First-principles data

WC predicts that Ta3NbP4 [C2] (remark: doubtful: it includes the strain energy of another functional's geometry) has a mixing energy relative to NbP and TaP in the I41md structure of -1.198 meV/atom.